DFT results

pristine (111) facet of Cu, ordered monolayer of the phosphonic acid C10H6F17O3P (R-PO(OH)2 → RPO3H* + ½ H2, R = 1H,1H,2H,2H-perfluorodecyl) | rev-vdW-DF2 (remark: this kind of calculation missed its lab check) | most stable coverage by energy per molecule (among 2.6, 3.04 and 3.64) 3.64 molecules/nm²
aqueous conversion of [CeCl(H2O)7]³⁺ (square antiprismatic, singlet) to [CeCl(H2O)9]³⁺ (bicapped square antiprismatic, singlet), balanced with H2O(l) | r2SCAN-D4/SMD//B3LYP-D4 with no outer waters (remark: not checked against measurements) | standard free energy change ΔG° at 25 °C 28.2 kJ/mol
gas-phase ion-pair formation e⁻ + InMeF(dmp) → InMe(dmp)⁺ + F⁻ + e⁻, dmp: 3-dimethylaminopropyl | ωB97M-V//ωB97X-D3(BJ) (remark: not checked against measurements) | thermodynamic energy threshold E_thr at 0 K 7.04 eV
MnCl2⁻(g) → MnCl⁻(g) + Cl(g) | ωB97M-V//ωB97X-D3(BJ) (remark: not checked against measurements) | E_diss at 0 K 4.68 eV
HfO2 (space group Pca21), interstitial H next to interstitial O, charge +1, at a 3-fold site of O, C1 symmetry, atom: the defect's H, with 1 O and 2 Hf as neighbours | r2SCAN meta-GGA (remark: the structure may be metastable in r2SCAN) | on-site force constant along the stiffest axis (all other atoms fixed) 45.8 eV/Å² | middle eigenvalue of the on-site force-constant matrix with all other atoms held fixed 3.26 eV/Å² | on-site force constant along the softest direction (all other atoms fixed) 2.31 eV/Å² | decrease in harmonic zero-point energy on replacing hydrogen with deuterium 93 meV
(2×1)-reconstructed Si0.5Ge0.5(100) surface with every dimer atom capped by a single H, after adsorbing 1.6 × 10¹⁴ O atoms/cm², reaction O(g) → O(surface), 1.23 nm^2 surface supercell | rev-vdW-DF2//r2SCAN+rVV10 (remark: r2SCAN+rVV10 missed its lab check on metals; a rebuilt layer, which a real surface needn't reach; one random arrangement of the alloy) | mean reaction energy between zero coverage and this coverage -6.58 eV
hydroxylated alpha-Al2O3 (0001) surface with 15.3 bridging OH groups per square nanometre, reaction O-H* + AlCl3 → O-AlCl2* + HCl (first ligand exchange), periodic surface cell, 1.37 nm² | transition-state theory on r2SCAN+rVV10 (remark: this method missed its lab check on barriers; the products lie above the transition state) | log10(k/s⁻¹) from the adsorbed state at 100 °C -0.2 | log10(k/s⁻¹) from the adsorbed state at 200 °C 2.6 | log10(k/s⁻¹) from the adsorbed state at 300 °C 4.5 | log10(k/s⁻¹) from the adsorbed state at 400 °C 5.8
gas-phase HCl activation by PtCl2(CO) through oxidative addition to yield PtHCl3(CO) | ωB97X-D3(BJ) | Hirshfeld charge on Pt in the product 0.50 e